PdBaSbO6 (P312, #149), neutral H(i) defect, 27-atom cell by r2SCAN => density of states within about 0.4 eV of the Fermi level 0.542 states/eV per atom
TiPd2Sb (P4/mmm) by HSE06 => density of states within about 0.4 eV of the Fermi level 0.428 states/eV per atom